First-principles data

Sc2Te2S [R-3m]
functional: r²SCAN+D3(BJ)
cell volume per atom: 26 Å³ per atom

monoclinic Cu₂Ni₃Sn₂ [C2/m], -1.5% biaxial strain in the (001) plane
functional: PET-OMat-S (machine-learned potential)
cell volume per atom: 16 Å³ per atom

Ag2ZnGeSe3Te [Cm]
functional: PBEsol
cell volume per atom: 25 Å³ per atom

monoclinic AsHg₂Sb₃Sn₂ [Cm]
functional: SevenNet-l3i5 (machine-learned potential)
cell volume per atom: 35 Å³ per atom

orthorhombic Hf₂Pd₉Pt₃Sc₂ [Fmm2]
functional: r²SCAN
cell volume per atom: 16 Å³ per atom

trigonal MoNbS₆Ti [P3m1], -2% biaxial strain in the (0001) plane
functional: HSE06+D3(BJ)
cell volume per atom: 17 Å³ per atom

CrMo3C2N2 [P-6m2]
functional: revTPSS
cell volume per atom: 10 Å³ per atom

rhombohedral CrF₆Ni [R3̄]
functional: r²SCAN+rVV10
cell volume per atom: 11 Å³ per atom

AgCd2GaO4 [Ama2]
functional: r²SCAN
cell volume per atom: 15 Å³ per atom

monoclinic Bi₃O₁₆SbV₄ [P2], -0.8% biaxial strain in the (100) plane
functional: r²SCAN
cell volume per atom: 13 Å³ per atom

SrLa2SnO6 [R3], +2% biaxial strain in the (0001) plane
functional: MACE-MPA-0 (machine-learned potential)
cell volume per atom: 17 Å³ per atom

tetragonal AlCCuFe₂ [P4/mmm]
functional: PBEsol
cell volume per atom: 11 Å³ per atom